C15 Mn₂U; DFT-LDA; mean density of states in a window of roughly ±0.2 eV centred on E_F 2.155 states/eV per atom; spin polarization near the Fermi level 2.50 %; largest on-site spin moment 0.696 μB
alpha-O, at 1.5 GPa; mBJ; total magnetic moment per atom 1.0 μB/atom
Ni₃Ir₈ (space group #12), at 2.5 GPa; SOGGA11; V/N 14 Å^3/atom
VZrS₂ (space group #51), at the lattice parameters of ZrTiS₂; r2SCAN meta-GGA; average nearest-neighbor distance 2.530 Å; average distance from the V site to its 6 nearest neighbors 2.522 Å